At the r2SCAN+rVV10 level, (3-aminopropyl)triethoxysilane adsorbed on Si(100)-(2×1), with one H on each dimer atom (coverage 0.42 per nm², intact) shows a shortest nonbonded distance from adsorbate O to surface H of 2.49 Å.